Calculated properties

Task: estimate the r2SCAN meta-GGA result for lead sulfite (PbSO3) (P21/m).
Answer: n-type DOS effective mass 0.97 m_0, effective density of states in the conduction band at 300 K 2.4e+19 per cm³, energy separation to the next conduction band 0.05 eV, hole mass 1.9 m_0, m_h* (DOS) 2.5 m_0 and effective density of states in the valence band at 300 K 1e+20 per cm³

Q: What does r2SCAN+rVV10 give for C12H8B2I2 (C2/m)?
A: The n-type DOS effective mass is 1.5 m_0, the effective density of states in the conduction band at 300 K is 4.8e+19 per cm³, the energy separation to the next conduction band is 2.01 eV, the hole mass is 2.6 m_0, the m_h* (DOS) is 2.6 m_0 and the effective density of states in the valence band at 300 K is 1e+20 per cm³.

Task: estimate the r2SCAN meta-GGA result for BiMgTiP3O12 (R3c).
Answer: n-type DOS effective mass 31 m_0, effective density of states in the conduction band at 300 K 4.4e+21 per cm³, energy separation to the next conduction band 0.00 eV, hole mass 4.0 m_0, m_h* (DOS) 4.6 m_0 and effective density of states in the valence band at 300 K 2.5e+20 per cm³

Task: estimate the r2SCAN+rVV10 result for BaAgCmTe3 (Cmcm).
Answer: n-type DOS effective mass 0.72 m_0, effective density of states in the conduction band at 300 K 1.5e+19 per cm³, energy offset of the next same-spin conduction band 0.28 eV, hole mass 0.61 m_0, m_h* (DOS) 0.77 m_0 and effective density of states in the valence band at 300 K 1.7e+19 per cm³

Q: What does r2SCAN meta-GGA give for Na3Y3TcO8 (R-3m)?
A: The n-type DOS effective mass is 5.2 m_0, the effective density of states in the conduction band at 300 K is 3e+20 per cm³, the energy offset of the next same-spin conduction band is 0.07 eV, the hole mass is 3.1 m_0, the m_h* (DOS) is 4.2 m_0 and the effective density of states in the valence band at 300 K is 2.2e+20 per cm³.

Task: estimate the r2SCAN+rVV10 result for GaHg2NaCl4 (P1).
Answer: n-type DOS effective mass 0.80 m_0, effective density of states in the conduction band at 300 K 1.8e+19 per cm³, energy separation to the next conduction band 0.71 eV, hole mass 0.66 m_0, m_h* (DOS) 2.0 m_0 and effective density of states in the valence band at 300 K 7.1e+19 per cm³

Q: What does r2SCAN+U+rVV10 give for rubidium tetrachlorochromate(II) (Rb2CrCl4) (Cmce)?
A: The n-type DOS effective mass is 4.8 m_0, the effective density of states in the conduction band at 300 K is 2.6e+20 per cm³, the energy offset of the next same-spin conduction band is 0.00 eV, the opposite-spin CB edge relative to the overall CB minimum is 1.78 eV, the hole mass is 1.5 m_0 and the m_h* (DOS) is 5.1 m_0.

Q: What does r2SCAN meta-GGA give for Rh3Ta2MgSb3 (Cc)?
A: The n-type DOS effective mass is 0.97 m_0, the effective density of states in the conduction band at 300 K is 2.4e+19 per cm³, the energy separation to the next conduction band is 0.18 eV, the hole mass is 1.6 m_0, the m_h* (DOS) is 3.6 m_0 and the effective density of states in the valence band at 300 K is 1.7e+20 per cm³.

Q: What does r2SCAN meta-GGA give for CoNaIO6 (P312)?
A: The n-type DOS effective mass is 13 m_0, the effective density of states in the conduction band at 300 K is 1.2e+21 per cm³, the energy offset of the next same-spin conduction band is 0.00 eV, the opposite-spin CB edge relative to the overall CB minimum is 0.91 eV, the hole mass is 11 m_0 and the m_h* (DOS) is 11 m_0.

Task: estimate the r2SCAN meta-GGA result for β-sodium diuranate.
Answer: n-type DOS effective mass 18 m_0, effective density of states in the conduction band at 300 K 1.9e+21 per cm³, energy separation to the next conduction band 0.00 eV, hole mass 4.0 m_0, m_h* (DOS) 4.3 m_0 and effective density of states in the valence band at 300 K 2.2e+20 per cm³

Task: estimate the r2SCAN+rVV10 result for NpCa2Rb3S6 (C2/m).
Answer: n-type DOS effective mass 4.1 m_0, effective density of states in the conduction band at 300 K 2.1e+20 per cm³, energy offset of the next same-spin conduction band 0.03 eV, opposite-spin CB edge relative to the overall CB minimum 0.91 eV, hole mass 6.2 m_0 and m_h* (DOS) 4.6 m_0

Task: estimate the r2SCAN+rVV10 result for Pb2SrO2Te (P21/m).
Answer: n-type DOS effective mass 2.4 m_0, effective density of states in the conduction band at 300 K 9.4e+19 per cm³, energy separation to the next conduction band 0.30 eV, hole mass 0.74 m_0, m_h* (DOS) 2.0 m_0 and effective density of states in the valence band at 300 K 7.2e+19 per cm³

Task: estimate the r2SCAN meta-GGA result for Pm2NdPrN4 (P2/m).
Answer: n-type DOS effective mass 0.36 m_0, effective density of states in the conduction band at 300 K 5.4e+18 per cm³, energy separation to the next conduction band 0.00 eV, hole mass 0.48 m_0, m_h* (DOS) 1.2 m_0 and effective density of states in the valence band at 300 K 3.3e+19 per cm³

Task: estimate the r2SCAN+rVV10 result for CH5N7O3 (C2/c).
Answer: n-type DOS effective mass 8.2 m_0, effective density of states in the conduction band at 300 K 5.9e+20 per cm³, energy separation to the next conduction band 0.00 eV, hole mass 8.6 m_0, m_h* (DOS) 6.8 m_0 and effective density of states in the valence band at 300 K 4.4e+20 per cm³

Q: What does r2SCAN+rVV10 give for AlBiBaSe4 (P21/m)?
A: The n-type DOS effective mass is 1.9 m_0, the effective density of states in the conduction band at 300 K is 6.6e+19 per cm³, the energy separation to the next conduction band is 0.13 eV, the hole mass is 0.89 m_0, the m_h* (DOS) is 1.9 m_0 and the effective density of states in the valence band at 300 K is 6.4e+19 per cm³.

Q: What does r2SCAN+rVV10 give for Ga2MgTeSe6 (C2/c)?
A: The n-type DOS effective mass is 1.5 m_0, the effective density of states in the conduction band at 300 K is 4.6e+19 per cm³, the energy separation to the next conduction band is 0.24 eV, the hole mass is 0.87 m_0, the m_h* (DOS) is 2.4 m_0 and the effective density of states in the valence band at 300 K is 9.2e+19 per cm³.

Task: estimate the r2SCAN+rVV10 result for Sr8As5H (I-4).
Answer: n-type DOS effective mass 3.0 m_0, effective density of states in the conduction band at 300 K 1.3e+20 per cm³, energy separation to the next conduction band 0.22 eV, hole mass 1.1 m_0, m_h* (DOS) 2.4 m_0 and effective density of states in the valence band at 300 K 9.3e+19 per cm³

Q: What does r2SCAN+U give for VSc2Li3O6 (P-1)?
A: The n-type DOS effective mass is 3.1 m_0, the effective density of states in the conduction band at 300 K is 1.4e+20 per cm³, the energy offset of the next same-spin conduction band is 0.99 eV, the hole mass is 6.6 m_0, the m_h* (DOS) is 11 m_0 and the effective density of states in the valence band at 300 K is 8.6e+20 per cm³.

Task: estimate the r2SCAN meta-GGA result for KTlSe2H2 (I4/m).
Answer: n-type DOS effective mass 0.27 m_0, effective density of states in the conduction band at 300 K 3.6e+18 per cm³, energy separation to the next conduction band 0.64 eV, hole mass 0.85 m_0, m_h* (DOS) 0.87 m_0 and effective density of states in the valence band at 300 K 2e+19 per cm³

Q: What does r2SCAN+U give for CoKCs2F6 (Immm)?
A: The n-type DOS effective mass is 20 m_0, the effective density of states in the conduction band at 300 K is 2.3e+21 per cm³, the energy offset of the next same-spin conduction band is 0.18 eV, the m_h* (DOS) is 20 m_0, the effective density of states in the valence band at 300 K is 2.3e+21 per cm³ and the VB1–VB2 splitting in the spin channel of the VBM is 0.08 eV.

Task: estimate the r2SCAN+rVV10 result for Np2ZnCs2S6 (C2/m).
Answer: n-type DOS effective mass 9.2 m_0, effective density of states in the conduction band at 300 K 7e+20 per cm³, energy offset of the next same-spin conduction band 0.02 eV, hole mass 28 m_0, m_h* (DOS) 13 m_0 and effective density of states in the valence band at 300 K 1.2e+21 per cm³

Q: What does r2SCAN+rVV10 give for C8H20AuF6N4P (C2/m)?
A: The n-type DOS effective mass is 5.0 m_0, the effective density of states in the conduction band at 300 K is 2.8e+20 per cm³, the energy separation to the next conduction band is 1.46 eV, the hole mass is 5.2 m_0, the m_h* (DOS) is 5.4 m_0 and the effective density of states in the valence band at 300 K is 3.2e+20 per cm³.

Task: estimate the r2SCAN+rVV10 result for PaFrS3 (Pm-3m).
Answer: n-type DOS effective mass 7.8 m_0, effective density of states in the conduction band at 300 K 5.5e+20 per cm³, energy separation to the next conduction band 0.00 eV, hole mass 0.67 m_0, m_h* (DOS) 3.5 m_0 and effective density of states in the valence band at 300 K 1.7e+20 per cm³

Task: estimate the r2SCAN+U+rVV10 result for MnLi3Na3Br8 (R-3m).
Answer: n-type DOS effective mass 8.3 m_0, effective density of states in the conduction band at 300 K 6e+20 per cm³, energy offset of the next same-spin conduction band 0.00 eV, hole mass 2.0 m_0, m_h* (DOS) 2.9 m_0 and effective density of states in the valence band at 300 K 1.2e+20 per cm³